Calculated properties

| Crystal | Symmetry | Method | Result |
|---|---|---|---|
| RbMgFe2Br8 | No. 1 | r2SCAN+U+rVV10 | hole eff. mass (9° from a) 5.1 mₑ; effective mass of holes at 9° to the ac-plane normal 5.3 mₑ; effective hole mass along the ab-plane normal 47 mₑ |
| C10H15Cl2N3Zn | No. 2 | r2SCAN+rVV10 | hole eff. mass (5° from a) 2.7 mₑ; hole effective mass m_h* at 21° to the [111] axis 5.7 mₑ; hole effective mass m_h* at 16° to the [01−1] axis 42 mₑ |
| C3H14FInN2O6P2 | No. 2 | r2SCAN+rVV10 | hole eff. mass (5° from a) 6.7 mₑ; hole effective mass m_h* at 13° to the [011] axis 38 mₑ |
| ordered Mg0.25Cd0.75Cl2 | No. 166 | r2SCAN+rVV10 | hole effective mass in the ab plane 3.7 mₑ; effective mass of holes in the c direction 1.9 mₑ |
| BaLuIO6 | No. 149 | r2SCAN | hole effective mass in the ab plane 8.0 mₑ; effective mass of holes in the c direction 12 mₑ |
| SrLa2Fe2O7 | No. 107 | r2SCAN+U | hole effective mass in the ab plane 0.62 mₑ |
| La2AgAlTe5 | No. 36 | r2SCAN+rVV10 | effective mass of holes in the c direction 0.64 mₑ; hole effective mass along a 0.91 mₑ; hole effective mass along b 2.2 mₑ |
| KNpO4 | No. 14 | r2SCAN | hole effective mass along b 1.4 mₑ; effective mass of holes in the c direction 2.1 mₑ; m_h* normal to the bc plane 14 mₑ |
| Rb4P2S6 | No. 14 | r2SCAN+rVV10 | effective mass of holes in the c direction 3.0 mₑ; hole effective mass along b 14 mₑ |
| C16H13ClINO | P-1 | r2SCAN+rVV10 | hole effective mass m_h* at 4° to the [011] axis 2.5 mₑ; m_h* (13° from a*) 7.3 mₑ; hole effective mass m_h* at 14° to the [01−1] axis 11 mₑ |
| NaAc(SO4)2 | No. 2 | r2SCAN | effective hole mass along a direction 4 degrees from the crystallographic b axis 3.1 mₑ; hole effective mass m_h* at 15° to the [101] axis 8.1 mₑ; hole effective mass m_h* at 11° to the [10−1] axis 36 mₑ |
| CsTaN2 | No. 122 | r2SCAN | hole effective mass in the ab plane 0.69 mₑ; effective mass of holes in the c direction 0.96 mₑ |
| RbFe2AuCl8 | No. 2 | r2SCAN+U+rVV10 | hole effective mass m_h* at 25° to the [1−11] axis 2.3 mₑ; hole effective mass m_h* at 12° to the [11−1] axis 6.4 mₑ; hole effective mass m_h* at 19° to the [011] axis 23 mₑ |
| Na3Ag2Br5 | I4/mmm | r2SCAN+rVV10 | hole effective mass in the ab plane 0.45 mₑ |
| K7O2I3 | No. 65 | r2SCAN+rVV10 | effective mass of holes in the c direction 0.72 mₑ; hole effective mass along a 6.5 mₑ |
| GdSeCl | No. 59 | r2SCAN+rVV10 | hole effective mass along b 0.40 mₑ; hole effective mass along a 0.78 mₑ; effective mass of holes in the c direction 35 mₑ |
| AlVMoO7 | Pnma | r2SCAN | hole effective mass along b 2.3 mₑ; effective mass of holes in the c direction 5.9 mₑ; hole effective mass along a 15 mₑ |
| SrBi2Ta2O9 | No. 41 | r2SCAN | hole effective mass along a 2.2 mₑ; effective mass of holes in the c direction 2.5 mₑ; hole effective mass along b 21 mₑ |
| C15H20N2O3 | Cc | r2SCAN+rVV10 | hole effective mass along b 13 mₑ; hole eff. mass (5° from a) 42 mₑ |
| Bi2Cu2O2TeS | P4mm | r2SCAN | hole effective mass in the ab plane 0.36 mₑ; effective mass of holes in the c direction 18 mₑ |
| Na2AgPmBr6 | No. 146 | r2SCAN+rVV10 | hole effective mass in the ab plane 4.4 mₑ; effective mass of holes in the c direction 3.2 mₑ |
| CaAg2MgF6 | No. 14 | r2SCAN | hole effective mass along a 9.4 mₑ; hole effective mass along b 28 mₑ |
| AgFe2S3 | No. 14 | r2SCAN | hole effective mass along b 2.3 mₑ; hole effective mass m_h* at 17° to the [10−1] axis 2.3 mₑ; hole effective mass at 23° from the normal to the ab plane 6.9 mₑ |
| Ag2MgSiS4 | I-4 | r2SCAN | hole effective mass in the ab plane 1.2 mₑ; effective mass of holes in the c direction 2.7 mₑ |
| SrSn5Te6 | No. 12 | r2SCAN+rVV10 | hole effective mass at 3° from the normal to the ab plane 0.081 mₑ; hole effective mass along b 0.13 mₑ; hole eff. mass (3° from a) 0.21 mₑ |
| Ca2MgIrO6 | No. 12 | r2SCAN | hole effective mass m_h* at 21° to the [101] axis 1.6 mₑ; hole effective mass along b 2.7 mₑ; hole effective mass m_h* at 14° to the [10−1] axis 3.7 mₑ |
| GdYBr3 | No. 12 | r2SCAN+rVV10 | hole effective mass along b 2.0 mₑ; hole effective mass along a 5.0 mₑ |
| Ba2Cu2PaSe5 | No. 12 | r2SCAN+rVV10 | hole effective mass along b 19 mₑ; hole band mass in a direction inclined at 3° to [001] 20 mₑ |
| perovskite GdScO3 | - | r2SCAN | hole effective mass along b 1.1 mₑ; effective mass of holes in the c direction 4.6 mₑ; hole effective mass along a 4.7 mₑ |
| Sr2ZnAs2 | Ibam | r2SCAN+rVV10 | hole effective mass along b 0.37 mₑ; effective mass of holes in the c direction 0.88 mₑ; hole effective mass along a 1.1 mₑ |
| Sr3ReH7 | No. 194 | r2SCAN | hole effective mass in the ab plane 3.0 mₑ; effective mass of holes in the c direction 6.0 mₑ |
| α-Fe2O3 | - | r2SCAN+U | hole effective mass in the ab plane 1.6 mₑ; effective mass of holes in the c direction 2.3 mₑ |